[WC] (100) RhFeBaAs2 surface in I-4m2, No. 119, 4.0 Å film: calculated band gap = 0.0 eV
[r2SCAN0] Al3B2As5 in Cm, No. 8: calculated widest gap near the Fermi level = 2.263 eV, calculated gap between filled and empty levels = 2.263 eV
[r2SCAN+SOC] Sn2AlBa3O9 in P-3m1, No. 164: density of states within about 0.4 eV of the Fermi level = 0.595 states/eV per atom
[DFT (LDA)] (10-10) VHf2C3 surface in P-3m1, No. 164, 10.9 Å film: calculated band gap = 0.0 eV
[hybrid DFT (HSE06)] Hf4SiN2 in Cmcm, Al substituting for Si, 1 in 4: substitution energy = 1.1 eV
[HSEsol] Sn2Zn2Ba3 in C2/m, No. 12, Cs on the Ba site (8-fold site), 1 in 12: density of states within about 0.4 eV of the Fermi level = 0.428 states/eV per atom
[DFT-PBEsol] (11-20) Ni4Pt3 surface in R-3m, No. 166, 6.6 Å film: work function = 5.0 eV
[DFT (r2SCAN)] Ga2Ti3N in P4_132, No. 213, neutral N-site vacancy, 24-atom cell: density of states within about 0.4 eV of the Fermi level = 0.768 states/eV per atom
[DD-RSH-CAM] InAl3P4 in P-4m2, neutral In-on-Al antisite (site 2 of 4), 32-atom cell: calculated widest gap near the Fermi level = 2.099 eV, calculated gap between filled and empty levels = 2.099 eV
[PBEsol+SOC] Cu2Mn2N in P4/mmm, No. 123: net magnetic moment = 1.4 μB per atom
[PBEsol+D3(BJ)] Bi4Sb2Se9 in P-1, No. 2 (remark: doubtful: it includes the strain energy of another functional's geometry): formation energy = -0.3 eV per atom
[DFT (r2SCAN)] (001) Sc4BBi2 surface in I4/mmm, No. 139, 22.4 Å film: surface energy = 0.5 J/m²